Computed values

| crystal | space group | system | method | remark | A_iso(¹⁷⁷Hf) [MHz] | ¹⁷⁷Hf anisotropic hyperfine parameter b (A∥ = a + 2b) [MHz] |
|---|---|---|---|---|---|---|
| HfO2 | #29 | C_O–Va_O complex, charge +1, spin 1/2, on the O site with 4 Hf at a mean 2.18 Å and the O site with 4 Hf at a mean 2.18 Å, about C1 symmetry, nucleus: Hf with 5 O at 2.04 to 2.20 Å and 1 C at 2.18 Å, 2.18 Å from the atom with the most spin | PBEsol on HSE06 geometries | this charge is never the stable one; the electron may be partly the host's own; the isotropic part lacks core polarization | -17.7 | 0.94 |
| ordered Hf0.5Zr0.5O2 | #7 | W_Hf–H_i complex, polar orthorhombic phase, Hf and Zr in alternate (001) planes, charge 0, spin 1/2, about C1 symmetry, nucleus: Hf with 7 O at 2.04 to 2.28 Å, 3.82 Å from the atom with the most spin | r2SCAN on HSE06 geometries | hardly checked against measurements for such a metal; the isotropic part lacks core polarization | 6.71 | 0.46 |